Simulation summary

We ran DFT-r2SCAN on Cs2FeH4 in I4/mmm and found that its magnetic moment is 0.29 μB/atom.
We ran rVV10 on GaInSTe in P-3m1, no. 164 and found that its frequency of the lowest Γ-point optical mode (negative values denote imaginary frequencies) is 19.67 1/cm.
When Ba4IrCuZn2 in P-6m2 is calculated with DFT-r2SCAN, the a-axis lattice constant is 4.484 Å, the unit cell dimension c is 17.19 Å, the density ρ is 5.192 g/cc, the avg. NN distance r<sub>NN</sub> is 2.960 Å and the shortest interatomic distance is 2.589 Å.
We ran DFT-r2SCAN on a (110)-oriented surface of Al<sub>4</sub>NiIrRu<sub>4</sub> in P4mm, no. 99 (8.3 Å thick layer) and found that its E<sub>vac</sub> − E<sub>F</sub> is 4.91 eV.
When Ni<sub>2</sub>CaSiAs in I4mm, no. 107 is calculated with DFT-PBEsol, the density of states within about 0.4 eV of the Fermi energy is 0.614 states/eV per atom.
When Cd substituting for Ga in Y2Zn4GaAl3 in P-4m2 (1 in 4) is calculated with r2SCAN+SOC, the density of states within about 0.4 eV of the Fermi energy is 0.251 states/eV per atom.
When Ir substituting for Al in L12 TiAl3 in Pm-3m (1 in 24) is calculated with DFT-PBEsol, the substitutional energy is -2.08 eV.
We ran DFT-r2SCAN on Ca2AlGaO5 in P1 and found that its density ρ is 4.036 g/cc, its avg. NN distance r<sub>NN</sub> is 1.941 Å, its a-axis lattice constant is 5.296 Å, its lattice parameter b is 5.498 Å, its unit cell dimension c is 8.191 Å and its average distance between Ga and its 4 nearest neighbours is 1.901 Å.
When Co<sub>3</sub>Rh in P6<sub>3</sub>/mmc, no. 194 is calculated with PBEsol+DMFT, the highest long-lived on-site d-electron moment in the paramagnetic (PM) phase is 0.785 Bohr magnetons and the maximum equal-time d-shell moment is 1.653 Bohr magnetons.
When AgTaZr in P4/nmm, no. 129 is calculated with r2SCAN+rVV10 (remark: doubtful: it includes the strain energy of another functional's geometry), the E<sub>f</sub> is -0.05 eV per atom.
We ran DFT-HSE06 on an In<sub>Cd</sub> center (site 4 of 5) in ZnCd<sub>5</sub>STe<sub>5</sub> in P3m1, no. 156 (on 1 of 15 sublattice sites) (remark: doubtful) and found that its net spin magnetisation per cell is 0.500 Bohr magnetons and its maximum local spin moment is 0.160 Bohr magnetons.
When the (10-10) surface of Ag2CrO2 in P-3m1 (5.0 Å film) is calculated with DFT-r2SCAN, the surface energy σ is 1.20 J/m2.
We ran DFT-PBEsol on a (010)-oriented surface of Al<sub>3</sub>ZnSr<sub>2</sub> in Cm, no. 8 (4.7 Å thick layer) and found that its surface energy σ is 0.90 J/m2.
We ran r2SCAN0 on S substituting for Br (3-fold site) in Li2CaBr4 in C2/m (1 in 20) and found that its calculated ε(lowest unoccupied) − ε(highest occupied) is 3.688 eV, its net spin magnetisation per cell is 1 Bohr magnetons and its maximum local spin moment is 0.535 Bohr magnetons.
When a N<sub>O</sub> center (next to 1 Mo) in vanadyl molybdate in Cm, no. 8 (on 1 of 20 sublattice sites) is calculated with DFT-HSE06 (remark: doubtful: it includes the strain energy of another functional's geometry), the substitutional energy is 3.08 eV.
We ran DFT-HSE06 on an Al<sub>Si</sub> center (site 2 of 2) in Pt<sub>4</sub>ThLaSi<sub>4</sub> in C2/m, no. 12 (on 1 of 12 sublattice sites) (remark: doubtful: it includes the strain energy of another functional's geometry) and found that its substitutional energy is -0.21 eV.